First-principles data

harmonic transition-state theory on rev-vdW-DF2 gives the reaction Rh(EtCp)(cod)* + O* → Rh(cyclo[C(CHCH3)CHCHCHCH])(cod)* + OH* on Rh(111) precovered with 7.6 O per nm² (1.57 nm² cell, cod: 1,5-cyclooctadiene) (remark: this method missed its lab check on clean surfaces' barriers; includes a transfer of charge that depends on the cell, and is probably overstated; the layer has a lower arrangement that the search missed; the search may have missed a lower arrangement of the layer; a lower minimum lies just before the saddle; may be too fast, as any rise to the separated fragments isn't counted) a lg(kf/s⁻¹) at 200 °C, site-normalised, unit coverages of 6.6, a lg(kf/s⁻¹) at 300 °C, site-normalised, unit coverages of 7.6 and a lg(kf/s⁻¹) at 400 °C, site-normalised, unit coverages of 8.4.
r2SCAN+rVV10 gives free-standing 1T-PtS2 monolayer with H at the S site (remark: such values missed their lab check) a (0/1-) charge transition level below the CBM of 0.52 eV.
r²SCAN gives carbon incorporated on the oxygen sublattice (CO) in ordered Hf0.5Zr0.5O2 [#7] (O site, 2 Hf + 2 Zr neighbours at a mean 2.19 Å, net moment 0 μB at charge +4 and 1 μB at charge +3, metastable form at charge +4) (remark: it has rearranged away from the named sites; the host also self-traps holes; such energies were too low in their lab check) an Eem for hole capture at q = +3 (vertical, if radiative) of 0.33 eV and a vertical photoionization energy for hole emission from charge state +4 of 3.00 eV.
PBE0-D3(BJ) gives the gas-phase reaction Ir(iPr-amd)(chd) + NH3 → Ir(NH2)(chd) + HiPr-amd (chd: 1,3-cyclohexadiene, iPr-amd: N,N'-diisopropylacetamidinato) (remark: not checked against measurements) a reaction entropy at 298 K and 1 bar of 54 J/(mol K).
r²SCAN gives an ordered alloy with arsenic at a site fraction x = 1/16 on the germanium sublattice of Ge [#227] (neutral Ge15As supercell, space group F-43m, (111)[11-2] shear, all other stress components relaxed) an energy increase ΔE relative to the unsheared crystal at 38.5% shear strain of 210.7 meV atom⁻¹ and an energy increase ΔE relative to the unsheared crystal at 42% shear strain of 238.7 meV atom⁻¹.
r²SCAN gives interstitial H near the interface of SiO2 on Si0.75Ge0.25(110) strained to Si (9.4 Å into the Si0.75Ge0.25 from interface 2, bonded to 1 Ge + 1 Si at charge +1, bonded to 1 Si at charge -1) (remark: one site in one model; includes a wider rearrangement of the stack; its depth differs with its charge; the same calculation in HSE06 missed its lab check) a spacing of the (q/q−1) and (q+1/q) charge transition levels, U_eff = ε(q/q−1) − ε(q+1/q), at q = 0 of -0.27 eV.
r2SCAN ΔSCF on r2SCAN+rVV10 geometries predicts that a surface Zn atom (bonded to 4 O, and to F of the adsorbate; 1.1 Å below the adsorbate-free surface's top heavy atom) beside intact adsorbed ClF3 on hydroxylated wurtzite ZnO(0001) (5.6 bridging OH/nm²) (coverage 0.92 × 10¹⁴ cm⁻²) (remark: its lab check passed, but had no case like this; the slab has an unscreened polarization field; partly dissociated, with a bond stretched by over 18%; the slab's own field lowers the top's lines by roughly 0.2 eV against the substrate's; its calibration, in a metal, may not carry over; at best metastable, as a reacted form is lower; a bond of the surface opens) has a Zn 2p3/2 BE (vs. E_vac of the adsorbate-free surface, one-point calibration to experiment) of 1024.33 eV.
r2SCAN+rVV10 gives reconstructed SiO2 (α-cristobalite) (101) with NH2, after replacing 1.2 NH2 per nm² by F (lateral cell area of 1.63 nm²) (remark: the surface is metastable, as it has a lower form) a pre-modification mean Bader charge of surface Si that becomes bonded to 1 added F of 3.33 e, a mean Bader charge of surface Si bonded to 1 added F, after modification of 3.37 e, a dbb(Si–O), mean over intact back bonds, before modification, surface Si bonded to 1 added F of 1.622 Å and a mean d(Si–O) of intact back bonds, post-modification, surface Si with 1 added F of 1.607 Å.
r2SCAN+rVV10 gives the band of the symmetric C-H stretch of CH3 bonded to C (one mode per cell) at the reacting site after the step Ru(EtCp)2 → C14H17Ru* + H* (Ru(EtCp)2 dissociates at a C-H bond of an ethyl's CH3) on bare Ir(111) (1.0 nm² cell) (remark: not checked against measurements; the product may have lower forms) a surface-normal component of the infrared intensity per cell of 2.3 km/mol.
PBEsol gives the band of the N-H stretch of weakly hydrogen-bonded NH bonded to two Si (one mode per cell) at the reacting site after the step N-H* + N-HfCl3* → (N)2HfCl2* + HCl (earlier: HfCl4 binds at N-H and loses Cl as HCl) on β-Si3N4(0001) (NH2: 6.0 nm⁻², NH: 6.0 nm⁻²) (lateral cell size 1.5 nm²) (remark: not checked against measurements; another conformer than in r2SCAN+rVV10; the product may have lower forms; rough, from few k-points) an infrared band strength per cell, summed over the two in-plane axes of 210 km/mol.
PBE0-D3(BJ)//ωB97X-D3(BJ) predicts that the gas-phase dissociation SbH2(NEt2) → SbH2 + NEt2 (remark: not checked against measurements) has a BDE(0 K) of 1.88 eV.
HSE06 on r2SCAN+rVV10 geometries predicts that Si substituting for Hf at the 180° domain wall on (010) in ferroelectric orthorhombic (Pca2_1) HfO2 (same tetragonal pattern either side, aligned polar layers, biaxial strain of -2% across the polar axis, charge state 0, defect position (0, 0, 0) relative to the non-polar parent cell, one defect per 52 Å² of wall) (remark: not checked against measurements; the wall slides freely from some places; the wall is held partway through a step, so it depends on the defects' spacing) has a binding energy of the defect to the domain wall, positive for attraction of 0.742 eV.
PBEsol on r2SCAN geometries predicts that an extra Fe atom in hydrogenated amorphous silicon nitride (SiN:H) with 20% H (Fermi level at mid-gap) (remark: not checked against measurements; the glass is a bond-switching model; no lower charge was tried; this method may prefer other sites) has an energetically favoured charge state of -1 e.
r²SCAN predicts that AlP (F-43m) with S replacing 1.56% of the P atoms (3.8×10²⁰ cm⁻³) (neutral dopants arranged periodically, fixed undoped r2SCAN cell, without spin-orbit interaction) (remark: not checked against measurements) has a shift of the valence band maximum on doping, referenced to the host atomic cores of -0.022 eV, a band-unfolding weight of the VBM state of 97 %, a fraction of the valence band edge state on sulfur of 0.3 %, a dopant-induced CB edge shift (host-core reference) of -0.028 eV, an unfolded spectral weight of the conduction band minimum of 99 % and a CBM weight on S of 1.4 %.
RPBE//r2SCAN+rVV10 predicts that the removal of one surface atom as PdO(g) on initially bare Pd(111), after adsorbing 3.8 O per nm² (0.79 nm² cell) (remark: not checked against measurements; an upper bound; its electronic state is in doubt; r2SCAN+rVV10's magnetism here may be an artefact) has an energy of removal at the most favourable site found, using surface ligands where any are needed of 4.26 eV.
B3LYP-D4/C-PCM with no outer waters predicts that [Cr(C2H7O7P2)(H2O)5]2+ in water (octahedral, quartet, ligand bound by 1 phosphoryl O, protonated at alcohol O and phosphoryl O ×3; ligand, in any protonation state: 1-hydroxyethane-1,1-diphosphonate) has a maximum harmonic vibrational wavenumber of 3788 cm⁻¹.
r²SCAN gives the carbon-strontium pair (CO–SrZr) in m-ZrO2 (charge +2, at a 3-fold site of O, C1 symmetry, local vibrational mode: the 3rd highest of 3) (remark: the structure may be metastable in r2SCAN) a normalized kinetic energy distribution (KED) weight in the mode for a neighboring O atom 1.32 Å away from the defect's C of 0.44, a normalized kinetic energy distribution (KED) weight in the mode for a neighboring O atom 1.30 Å away from the defect's C of 0.41 and a kinetic energy distribution (KED) fraction for the C atom in the defect of 0.11.
r²SCAN gives Ti substituting for Al at the coincidence interface of RuAl(110) with O-terminated α-quartz SiO2(0001) (substituting on the most compressed Al site, one solute atom per 1.26 nm², matched at 10:6 surface cells, rotated by 0°, SiO2 strained by 1.1% and -1%) (remark: not checked against measurements; an idealized interface, with no sites tried inside the SiO2; the partner has distorted; may not be fully relaxed; the host has moments that may be an artifact; the interface was relaxed in a higher electronic state) a solute segregation energy, referenced to a substitutional site in bulk RuAl (negative values favour segregation) of -0.29 eV.
RPBE at r2SCAN's lattice predicts that the nitrogen-hydrogen pair (N_{O}–H_{i}) in alpha-quartz GeO2 (charge +1, C1 symmetry, local vibrational mode: the 2nd highest of 3, a bend or wag of H across its bond to N) has a harmonic wavenumber of 1147 cm⁻¹.
r²SCAN predicts that an O atom (bonded to 3 Ga; 2.57 Å from the defect) at an O vacancy (charge +2; the missing O was bonded to 2 Ga; nearest metals Ga at 1.9 Å, Ga at 2.7 Å, Ga at 2.8 Å, In at 2.8 Å and Ga at 3.1 Å) in indium gallium oxide (amorphous, 1 In per 2 Ga) (remark: not checked against measurements; a learned potential made the glass; without the cell's charged background, about 0.2 eV higher per unit of positive charge; with the core hole its sign may differ) has an initial-state contribution to the O 1s binding energy shift from the average over O atoms in the defect-free film of -0.14 eV and an initial-state chemical shift of the O 1s XPS binding energy from the same atom's defect-free value of 0.26 eV.
r2SCAN+rVV10 predicts that one Kr atom in amorphous La2Si2O7 network (most favorable site in one cell, center to nearest glass atom 2.86 Å before insertion, shortest contact after insertion 3.01 Å for Kr–O, no thermal motion) (remark: a learned potential made the glass) has a highest harmonic normal-mode frequency of the gas species with the glass network fixed of 110 cm⁻¹, a rigid-host harmonic frequency ω of guest mode 2 (in descending order of frequency) of 100 cm⁻¹ and a 3rd highest harmonic frequency of the guest (host atoms fixed) of 80 cm⁻¹.
HISS gives an O vacancy near the interface of amorphous Al2O3 on ZnO(11-20) (5.3 Å into the amorphous Al2O3 from interface 2, at a site bonded to 3 Al, Fermi level at the VBM of ZnO, against O2 molecules) (remark: one site in one model; not checked against measurements) a ΔHf (q = +1) of 3.60 eV and a ΔHf (q = 0) of 6.70 eV.
r2SCAN+rVV10 gives the reaction MgCp2 → Mg(C5H5)* + C5H5* (dissociative adsorption) on bare TiN(100) facet (1.16 nm² slab cell) (remark: a structure isn't fully relaxed; the saddle covers only a later part of the step; the saddle may be that of another motion) a length of the shortest of 5 scissile Mg–C bonds in the TS geometry of 3.50 Å, a length of the longest of 5 scissile Mg–C bonds in the TS geometry of 5.72 Å and a lower bound on the TS imaginary frequency of 63 cm⁻¹.
PBEsol on HSE06 geometries gives Al on Zn's site next to Li on Zn's site in InGaZnO4 [P2/m] (Ga and Zn ordered in rows, charge +1, spin 1/2, about C1 symmetry, nucleus: Ga with 4 O at 1.84 to 1.89 Å, 2.63 Å from the atom with the most spin) a ⁶⁹Ga quadrupole coupling constant of -8.32 MHz and a Voronoi spin population of the atom of -0.002 electrons.
transition-state theory on r2SCAN+rVV10 gives one Si atom on free-standing monolayer h-BN with a four-atom hole (one N and its three neighbours) whose 6 rim atoms each carry one H (remark: not checked against measurements; the atom probably desorbs more easily than it passes; assumes that the spin changes freely; rough, by a factor of ten or more; no tunnelling) a log₁₀(k/s⁻¹) for through-sheet barrier crossing from the landing site at 25 °C of -9.8, a decadic log of the Arrhenius prefactor (s⁻¹) for penetration from where it lands at 25 °C of 11.8, a log₁₀(k/s⁻¹) for through-sheet barrier crossing from the landing site at 400 °C of 2.3 and a decadic log of the Arrhenius prefactor (s⁻¹) for penetration from where it lands at 400 °C of 11.9.
HSE06 on r2SCAN geometries predicts that a Zn atom (bonded to 4 O and 1 H; to 4 O without the defect; 2.00 Å from the defect) at interstitial H (charge -1; as H on metal; nearest metals Zn at 1.7 Å, Zn at 1.9 Å, Zn at 2.0 Å, Zn at 3.1 Å and Zn at 3.4 Å) in a-InGaZnO (In:Ga:Zn = 1:3:6) (remark: such values missed their lab check; a learned potential made the glass; usually not the lowest form at this charge; includes a lasting rearrangement of the glass) has a ⁶⁷Zn NQCC (C_Q) of -26.6 MHz.
r²SCAN gives an O atom (bonded to 1 In, 1 Ga and 1 Zn; 3.24 Å from the defect) at an O vacancy with one H 3.2 Å away (charge -1; as H on metal; the missing O was bonded to 2 In, 1 Ga and 1 Zn; the metals nearest to the vacant site are Ga at 1.5 Å, In at 1.9 Å, In at 2.1 Å, Ga at 3.7 Å and In at 3.8 Å) in a-InGaZnO (In:Ga:Zn = 4:1:1) (remark: not checked against measurements; a learned potential made the glass; it may ionize in a larger cell; metals trap two of the electrons, and in HSE06 such forms are almost never as stable as charge +1; includes a lasting rearrangement of the glass; without the cell's charged background, about 0.2 eV higher per unit of positive charge; with the core hole its sign may differ) an initial-state contribution to the O 1s binding energy shift from the average over O atoms in the defect-free film of 0.11 eV and an initial-state chemical shift of the O 1s XPS binding energy from the same atom's defect-free value of 0.01 eV.
r2SCAN with semicore states gives an O atom (bonded to 2 Ga and 1 Zn at 1.80 to 2.14 Å) in a-InGaZnO (In:Ga:Zn = 2:3:1) (sample 7, generated by quenching, no defect introduced) (remark: such values missed their lab check; a learned potential made the glass) a C_Q(¹⁷O) of -3.65 MHz.
PBE0-D3(BJ)/SMD//B3LYP-D4 predicts that H3O⁺-accompanied HF cleavage of the Si-N bond of SiF2-NH in the SiF2NH(SiH2NH)3 ring (aq, silicon nitride cluster) (associative route in 1 M pre-associated etchant with 3 extra explicit solvent waters) (remark: this method missed its lab check; another path, with a much lower barrier, may be taken instead; ωB97M-V's Si-N barriers are far below those from measured etch rates) has a largest free energy barrier at 25 °C measured from the reactants or any preceding minimum of 35.7 kJ/mol and a log10(k_Eyring/s⁻¹) per bond at 25 °C with 1 mol/L pre-associated etchant of 6.5.
r2SCAN+rVV10 predicts that silver incorporated on the arsenic sublattice (AgAs) in As2Se3 [#12] (4i lattice site, nearest-neighbour shell of 6 Se atoms, mean separation 2.68 Å) (remark: this charge state isn't settled) has a Bader charge of the Ag atom in charge state 0 of 0.44 e.
PBEsol gives polar orthorhombic ZrO2 (space group Pca2_1) with 12.5% of the cations replaced by Sc and 6.25% by W (zero pressure, one Zr26Sc4W2O64 SQS) a mean static relative permittivity at constant strain of 27.5, a static dielectric constant along the long a axis at fixed strain of 22.9, an ε22^S (static) of 30.3 and an εcc(0) at fixed strain, c being the polar axis of 29.4.
RPBE//rev-vdW-DF2 predicts that SiH2I* on Si-terminated IrSi(011) (b < a < c) at a preadsorbed F coverage of 5.1 nm⁻² (simulation cell of 1.57 nm² in the surface plane) (remark: the same calculation in rev-vdW-DF2 missed its lab check on clean surfaces; a bond is so stretched that an adsorbate may be little more than its pieces; an adsorbed state may be short-lived) has a formation energy taking SiH4(g), HI(g) and H2(g) as reference states of -1.57 eV.